First-principles data

1. Mo2FePt (P4/mmm, tetragonal): r²SCAN absorption of a small sphere in water (400 to 700 nm) 8.2 μm²/μm³, absorption of a small sphere in water (700 to 1350 nm) 3.0 μm²/μm³
2. La3AgSnSe7 (P6_3, hexagonal): r2SCAN+rVV10 mean Bader charge (Ag) 0.14 e, mean Bader charge (La) 1.87 e, mean Bader charge (Sn) 1.27 e, mean Bader charge (Se) -1.00 e
3. Ag9In2Ga (P4/mmm, tetragonal): r²SCAN absorption of a small sphere in water (400 to 700 nm) 23 μm²/μm³, absorption of a small sphere in water (700 to 1350 nm) 1.5 μm²/μm³
4. Cs3Pb2I3Br4 (Immm, orthorhombic): r2SCAN+rVV10 volume 46.5 Å³/atom
5. Ce4MgTi3O12 (P-1, triclinic): r2SCAN+U mean electron mass 6.40 m_e
6. K2SrGeCl6 (R3, rhombohedral): r2SCAN+rVV10 mean electron mass 1.60 m_e
7. C6H6N4O4 (P-1, triclinic): r2SCAN+rVV10 electron mass (at 10° from the normal to the ab plane) 2.5 m_e, electron mass (at 17° from the normal to the bc plane) 11 m_e, electron mass (at 15° from b) 16 m_e
8. Rb2Co2PaO6 (Cm, monoclinic): r2SCAN+U shifted to the HSE06 gap theoretical onset above band gap 0.61 eV, onset of direct absorption at 10 per μm 3.33 eV, direct absorption at 589 nm 0.00 per μm, efficiency of an ideal solar cell 0.5 μm thick by direct absorption 4.6 %